1. Ac2TcO5 (I4/m): r2SCAN meta-GGA mean electron mass 7.70 electron masses
2. InTaF6 (R-3m): r2SCAN meta-GGA energy of formation -3.13 eV per atom
3. YPt4Zn8 (I4/mmm): r2SCAN meta-GGA reflectance (450 nm) 45 %, reflectance (550 nm) 62 %, reflectance (633 nm) 69 %, reflectance (650 nm) 71 %
4. Mg4Pt5Sn6 (R3m): r2SCAN meta-GGA energy of formation -0.69 eV per atom